Computed values

Calculations on Bi₃AsSe₃ (space group P2₁/m) with DFT (r2SCAN) yield a formation energy per atom of -0.27 eV/atom.

With r2SCANh, we obtain for Zn₄O(AsO₄)₂ (space group P2₁/c) a formation energy per atom of -1.57 eV/atom.

With r2SCAN+U+rVV10, we obtain for La2MgNiO6 (space group C2/m) a formation energy per atom of -2.84 eV/atom.

With r2SCAN+rVV10, we obtain for MgCdSe₂ (space group Pna2₁) a formation energy per atom of -1.09 eV/atom.